First-principles data

1. HfMgZn4 in Pmma, No. 51, SL with (m, n) = (2, 2): PET-MAD-S 1.6 (machine-learned potential) E_form -0.2 eV atom⁻¹
2. Cs2PdC2 in P-3m1, No. 164: LDA (remark: doubtful: it includes the strain energy of another functional's geometry) E_form 0.1 eV atom⁻¹
3. InS, two-dimensional (2D) nanosheet: r2SCAN+D3(BJ) (remark: doubtful: it includes the strain energy of another functional's geometry) E_form -0.7 eV atom⁻¹
4. RbNaLi2Se4 in P-6m2, 1 + 1 superlattice: PBEsol E_form -0.7 eV atom⁻¹
5. MgZnO2 in P-4m2, No. 115: MACE-MPA-0 (machine-learned potential) E_form -2.2 eV atom⁻¹
6. SnPbSi4Ge6 in Pmm2, No. 25, SL with (m, n) = (2, 2): PBEsol E_form 0.1 eV atom⁻¹
7. Ti2TaNbMo4 in P2_1/m, No. 11, SL with (m, n) = (2, 2): PBE E_form -0.1 eV atom⁻¹
8. orthorhombic PdSi: PBEsol E_form -0.6 eV atom⁻¹; vs measured: formation enthalpy -57.7 kJ/mol (298 K)